DFT results

We ran DFT (PBEsol) on K3SbS3 in R3c and found that its directional harmonic mean hole mass ⟨1/mh*⟩⁻¹ is 3.251 mₑ. When Ga4Cl7 in R-3m (at 4 GPa) is calculated with DFT (PBEsol), the directional harmonic mean hole mass ⟨1/mh*⟩⁻¹ is 1.639 mₑ. We ran vdW-DF-cx on InAl2GaP3Sb in No. 1 (on the lattice of InAl2GaAs3Sb) and found that its directional harmonic mean hole mass ⟨1/mh*⟩⁻¹ is 0.166 mₑ. When WMoSe2Te2 in No. 156 is calculated with DFT-LDA, the directional harmonic mean hole mass ⟨1/mh*⟩⁻¹ is 1.045 mₑ. We ran DFT-LDA on tetragonal ZrOS in No. 129 (-1.5% biaxial strain in the (001) plane) and found that its directional harmonic mean hole mass ⟨1/mh*⟩⁻¹ is 0.454 mₑ, its strain energy is 7.115 meV atom⁻¹ and its average in-plane stress (tensile positive) is -5.923 GPa. We ran rev-vdW-DF2 on CrAlO2Cl2 in No. 25 (+1.5% uniaxial strain along [010]) (remark: doubtful) and found that its directional harmonic mean hole mass ⟨1/mh*⟩⁻¹ is 1.096 mₑ. We ran DFT (r2SCAN) on Mg4SnSeTe4 in No. 160 and found that its directional harmonic mean hole mass ⟨1/mh*⟩⁻¹ is 0.580 mₑ. We ran PBEsol+D3 on matlockite-type BaFCl (at 2 GPa) and found that its directional harmonic mean hole mass ⟨1/mh*⟩⁻¹ is 1.329 mₑ.